We ran r2SCAN+D3(BJ) on In4SeS3 (P1) (+1.5% biaxial strain in the (001) plane, other dimensions held) and found that its electron effective mass is 0.30 electron masses.